Computed values

amorphous SiO2 with 4.1 OH per 100 Å² of surface, bis(cyclopentadienyl)dihydridomolybdenum adsorbed on a full inhibitor layer of (dimethylamino)trimethylsilane (bound by SiMe3(NMe2) + H* → SiC3H9* + C2H7N; 2.8 per nm²), 1.45 nm² cell by transition-state theory on rev-vdW-DF2//r²SCAN+rVV10 (remark: not checked against measurements; one patch of a glass that a learned potential made; the slab has a lower form; with estimated vibrations) => log10 of the rate constant of molecular desorption in s⁻¹ (150 °C) 12.2
amorphous Al2O3 with 7.2 F per nm², full inhibitor layer of (dimethylamino)trimethylsilane (bound by SiMe3(NMe2) → SiMe3(NMe2)*), 1.11 nm² cell, 0.9 molecules per nm² by transition-state theory on ωB97M-V//r²SCAN+rVV10 (remark: r2SCAN+rVV10 missed its lab check on layers' densities and losses; one more molecule would fit; one patch of a glass that a learned potential made; the slab has a lower form) => log10 of the rate constant of molecular desorption in s⁻¹ (150 °C) -2.1, log10 of the rate constant of molecular desorption in s⁻¹ (250 °C) 2.1, log10 of the rate constant of molecular desorption in s⁻¹ (350 °C) 4.9, log10 of the rate constant of molecular desorption in s⁻¹ (450 °C) 6.9